Formula, Symmetry, Theory, Remark, Energy of formation [eV per atom]
TiV2N, P4/nmm, PET-OMAD-S (machine-learned potential), -, -1.0
monoclinic Br3Hg3N, #6, PET-OMat-S (machine-learned potential), -, -0.1
monoclinic In6Sb3SeTe2, #12, PET-MAD-S 1.6 (machine-learned potential), -, -0.3
Hf3S4Se2, P31m, MACE-MPA-0+D3(BJ) (machine-learned potential), -, -1.6
cubic Pt4SnZr, #216, DFT-PBEsol, -, -0.6
trigonal AgCuIn2Ni2, #156, DFT-r2SCAN, -, 0.0
cubic CuPdTiY, #216, MS1, -, -0.3
trigonal Ag2PbSe2, #164, DFT-HSE06, -, -0.3
cubic Ga2Ge2O7, #227, DFT-HSE06, -, -1.6
monoclinic Al4As2InSb3, #8, rev-vdW-DF2, doubtful: it includes the strain energy of another functional's geometry, -0.2
tetragonal AlGaHf4Ni4Sb2, #82, SevenNet-l3i5 (machine-learned potential), -, -0.6
orthorhombic MoSi4Ti2V, #25, DFT-HSE06, doubtful: it includes the strain energy of another functional's geometry, -0.4
trigonal AsSbSr, #156, DFT-HSE06, doubtful: it includes the strain energy of another functional's geometry, -0.6
GeSc2Se4, R3m, DFT (LDA), doubtful: it includes the strain energy of another functional's geometry, -1.2
trigonal Ag2LiP2Y, #164, MACE-MPA-0 (machine-learned potential), -, -0.7
tetragonal CsIn2NbTe4, #121, LAK, doubtful: it includes the strain energy of another functional's geometry, -0.6
trigonal Ge2S2SeTe, #156, r2SCAN+rVV10, -, -0.2
tetragonal HfYZn2, #123, SevenNet-0 (machine-learned potential), -, -0.2
cubic C4TaV3, #221, PET-OMAD-S (machine-learned potential), -, -0.5
triclinic S5SnTeZr2, #1, SOGGA, doubtful: it includes the strain energy of another functional's geometry, -1.0
trigonal HfS3Se3Zr2, #156, optB88-vdW, doubtful: it includes the strain energy of another functional's geometry, -1.6
orthorhombic MoSiW2, #40, DFT-PBEsol, -, -0.2
tetragonal Au2NiSi, #139, MACE-MPA-0 (machine-learned potential), -, 0.1
tetragonal Ag2MgS4Si, #82, DFT-PBEsol, -, -0.7
rhombohedral Cd4MgS4Se, #160, SG4, -, -0.7
orthorhombic Cd4Se3Te, #25, WC, doubtful: it includes the strain energy of another functional's geometry, -0.5
triclinic Ga2MgSe3Te, #1, rev-vdW-DF2, doubtful: it includes the strain energy of another functional's geometry, -0.7
rhombohedral BiO3Sc, #148, SCAN, doubtful: it includes the strain energy of another functional's geometry, -2.5
rhombohedral InO3Sb, #161, DFT-HSE06, doubtful: this method may have relaxed the cell to another structure than the given one, -1.4
HgSn2Se2Te, P3m1, BEEF-vdW, -, -0.2
TaPtCu4, F-43m, DFT-r2SCAN, -, -0.2
monoclinic K3Lu2Te6Y, #12, DFT-PBEsol, -, -1.3